DFT results

Task: estimate the revPBE result for ordered Si<sub>2.5</sub>Ge<sub>0.5</sub>N<sub>4</sub> (space group R-3m, no. 166) (remark: doubtful: it includes the strain energy of another functional's geometry).
Answer: ΔH<sub>f</sub> -0.57 eV/atom

Task: estimate the DFT-HSE06 result for a (11-20)-oriented surface of B<sub>2</sub>AlP<sub>2</sub>As (space group P3m1, no. 156) (7.0 Å thick film).
Answer: calculated minimum vertical band gap 1.580 eV

Task: estimate the PET-MAD-S 1.6 (machine-learned potential) result for the neutral phosphorus vacancy (VP) in gallium(III) phosphide (GaP) (space group R-3m, no. 166) (in the phosphorus-rich limit, using a cell of 28 atoms).
Answer: formation enthalpy 3.10 eV

Task: estimate the DFT-PBEsol result for neutral lithium in an interstitial position (Li<sub>i</sub>) in AlTi<sub>3</sub>N<sub>4</sub> (space group P3m1, no. 156) (32-atom supercell).
Answer: density of electronic states g(E) within roughly 0.4 eV on either side of the Fermi level 0.503 states/eV per atom

Q: What does DFT-PBE give for a (100)-oriented surface of ordered Ge<sub>0.2</sub>Si<sub>0.8</sub> (space group C2/m, no. 12) (hydrogen-terminated film, 5.6 Å thick)?
A: The centre-to-centre vertical distance between the film's highest and lowest atoms other than hydrogen is 4.556 Å and the minimum pair distance r<sub>min</sub> (H atoms omitted) is 2.353 Å.

Task: estimate the DFT-PBEsol result for a neutral Ca vacancy (next to 1 Ba, 9 Ca and 2 Sr) in BaSrCa8 (space group P4/m) (30-atom cell).
Answer: density of electronic states g(E) within roughly 0.4 eV on either side of the Fermi level 1.290 states/eV per atom

Q: What does MACE-MPA-0 (machine-learned potential) give for a (110)-oriented surface of zinc-blende gallium(III) nitride (space group F-43m, no. 216) (8.0 Å thick film)?
A: The surface formation energy is 1.55 J/m^2.

Q: What does DFT (LDA) give for a (110)-oriented surface of indium disilicate (In<sub>2</sub>Si<sub>2</sub>O<sub>7</sub>) (space group C2/m, no. 12) (15.4 Å thick film)?
A: The surface formation energy is 1.13 J/m^2.